Calculated properties

Calculations on tetragonal FeCo3Zn4 (P4/mmm, #123) ((001) biaxial strain, ε = +1.5%) with PBEsol+DMFT yield a maximum PM-phase persistent d-shell moment of 2.085 μB and a highest instantaneous on-site magnetic moment of the d electrons of 2.424 μB. Calculations on cubic Y2V2O7 (Fd-3m, #227) with PBEsol+DMFT yield a maximum PM-phase persistent d-shell moment of 0.976 μB and a highest instantaneous on-site magnetic moment of the d electrons of 1.522 μB.